First-principles data

CoCuRu2 (space group R-3m); r2SCAN (remark: doubtful); total magnetic moment per atom 0.55 Bohr magnetons per atom
B2HfPt2 (space group I4/mmm); BEEF-vdW (remark: without LO-TO splitting); highest-frequency Γ mode without LO–TO splitting 872 cm-1
Cd2ClI2MgSb (space group Pm); PBEsol; CBM effective mass 0.20 m₀
Cu8NiPt (space group P4/m), biaxially strained by +1.6% in the (001) plane; vdW-DF-cx (remark: doubtful); density of electronic states g(E) within roughly 0.2 eV on either side of the Fermi level 0.435 states/eV per atom
Al3Sc2Zn (space group R-3m); rSCAN (remark: doubtful: it includes the strain energy of another functional's geometry); enthalpy of formation -0.53 eV per atom
HfThCl8 (space group I-4m2); PBEsol; enthalpy of formation -2.00 eV per atom
Ti4SSe7 (space group P3m1); rVV10; bulk modulus B0 39 GPa
CSi2Sn5 (space group P3m1); SevenNet-0 (machine-learned potential) (remark: doubtful: it relaxed to a cell whose proportions differ from the given one's by over 8%); average volume per atom 25.7 Å³ per atom
PS2Sc (space group Cm); PBEsol; S-wave velocity of the polycrystalline material 2.434 km/s; θD from elastic constants 285.9 K
Tl2ZnF4 (space group I4/mmm); PET-MAD-S 1.6 (machine-learned potential) (remark: without LO-TO splitting); highest-frequency Γ mode without LO–TO splitting 383 cm-1
Ag4ScY (space group Cmmm); PBEsol; aggregate compressional wave velocity VP 4.280 km/s; S-wave velocity of the polycrystalline material 2.206 km/s; θD from elastic constants 274.2 K
HfNiZn (space group I4mm); PBEsol (remark: without LO-TO splitting); highest-frequency Γ mode without LO–TO splitting 222 cm-1
Ba2In2O5 (space group I-42m); PBEsol+D3; enthalpy of formation -2.21 eV per atom
GaMg2Pd2 (space group Immm); PET-OMat-S (machine-learned potential); shear modulus (VRH average) 25.57 GPa; VRH-averaged elastic modulus E 69.45 GPa; Voigt-Reuss-Hill Poisson ratio ν_VRH 0.358; aggregate compressional wave velocity VP 4.331 km/s; S-wave velocity of the polycrystalline material 2.038 km/s; θD from elastic constants 261.2 K
ordered In0.4Al0.6Sb (space group I-4m2); EV93; CBM effective mass 0.07 m₀
AlAu2Hf (space group P63/mmc); r²SCAN+SOC; density of electronic states g(E) within roughly 0.2 eV on either side of the Fermi level 0.447 states/eV per atom